Calculated properties

LaYBi (P4/nmm); DFT-r2SCAN; lattice constant a: 4.677 Å; lattice constant c: 8.991 Å
Mg6InGa5 (010) surface (C2/m), 19.3-Å-thick slab; DFT-r2SCAN; density of states within about 0.2 eV of the Fermi level: 0.378 states/eV per atom